4H-SiC (P6₃mc), phosphorus-carbon pair (P_{Si}–C_{Si}), kk configuration on Si sites, total magnetic moment 1 μ_B for q = 0 and 0 μ_B for q = -1 by DD-r2SCAN (remark: one charge is never the lowest (negative U); such values missed their lab check) -> emission bandwidth at 0 K for hole capture by a center of charge -1 0.65 eV
α-quartz SiO₂, hydrogen-zirconium pair (Hᵢ–Zr_{Si}), spin-polarized, total moment 0 μB at charge state +1 and 1 μB at charge state 0 by HISS (remark: one charge is never the lowest (negative U); such values missed their lab check) -> emission bandwidth at 0 K for electron capture by a center of charge +1 0.59 eV, emission bandwidth at 0 K for hole capture by a center of charge 0 0.59 eV
monoclinic HfO₂, tin-carbon pair (Sn_{Hf}–C_{O}), O site surrounded by 4 Hf atoms averaging 2.20 Å away, m_tot(q = 0) = 2 μB, m_tot(q = -1) = 1 μB, q = 0 not in its ground-state configuration by DD-r2SCAN (remark: one charge is never the lowest (negative U); the host also self-traps holes; such values missed their lab check) -> emission bandwidth at 0 K for hole capture by a center of charge -1 0.50 eV
wurtzite ZnO (P6₃mc), iron-on-zinc substitution (Fe_{Zn}), spin-polarized, total moment 5 μB at charge state +1 and 4 μB at charge state 0 by HISS (remark: such values missed their lab check) -> emission bandwidth at 0 K for hole capture by a center of charge 0 0.59 eV
zinc-blende GaP (F-43m), Os on Ga's site, net spin 0 μB at charge +1 and 1 μB at charge 0 by DD-r2SCAN (remark: such values missed their lab check) -> emission bandwidth at 0 K for electron capture by a center of charge +1 0.15 eV, emission bandwidth at 0 K for hole capture by a center of charge 0 0.15 eV
anatase (TiO₂), nitrogen-on-oxygen substitution (N_{O}), total spin moment of 0 μB in the +1 charge state and 1 μB in the 0 charge state, with a metastable structure in the +1 charge state by HSE06 (remark: one charge is never the lowest (negative U); a lower electronic state was found; such values missed their lab check) -> emission bandwidth at 0 K for electron capture by a center of charge +1 0.58 eV
cubic Y₂O₃, zirconium-on-yttrium substitution (Zr_{Y}), Y site surrounded by 6 O atoms averaging 2.28 Å away, m_tot(q = +1) = 0 μB, m_tot(q = 0) = 1 μB, q = +1 not in its ground-state configuration by HISS (remark: the host also self-traps holes; such values missed their lab check) -> emission bandwidth at 0 K for hole capture by a center of charge 0 0.61 eV
hexagonal La₂O₃, nitrogen-on-oxygen substitution (N_{O}), total spin moment of 0 μB in the +1 charge state and 1 μB in the 0 charge state, with a metastable structure in the +1 charge state by HSE06 (remark: one charge is never the lowest (negative U); a lower electronic state was found; such values missed their lab check) -> emission bandwidth at 0 K for electron capture by a center of charge +1 0.42 eV